Calculated properties

CaRhGe2 in C2/m, V_Rh⁰ defect, cell size N_atoms = 32 by DFT-PBEsol -> D(E) averaged from about 0.4 eV below to about 0.4 eV above E_F 0.477 states/eV per atom